Computed values

HSE06 hybrid DFT gives Sc on the Si site neighboring vanadium on the Si site in 4H-carborundum (#186) (4H polytype, charge +1, spin 1/2, on the quasi-cubic site of Si and the quasi-cubic site of Si, about C1 symmetry, nucleus: Sc with 5 C at 2.08 to 2.94 Å, part of the defect, 2.17 Å from the atom with the most spin) (remark: transition-metal guests' couplings missed their lab check) a Fermi contact hyperfine coupling of ⁴⁵Sc of 74.5 MHz and an axial ⁴⁵Sc HFC parameter b (A∥ = A_iso + 2b) of 29.8 MHz.
DD-PBE0 on HSE06 geometries gives the B-Sc pair (BAl–ScAl) in wurtzite aluminium nitride (#186) (charge +1, spin 1/2, about Cs symmetry, nucleus: Sc with 4 N at 2.03 to 2.12 Å, part of the defect, 3.01 Å from the atom with the most spin) (remark: transition-metal guests' couplings missed their lab check) a Fermi contact hyperfine coupling of ⁴⁵Sc of -0.61 MHz and an axial ⁴⁵Sc HFC parameter b (A∥ = A_iso + 2b) of 0.68 MHz.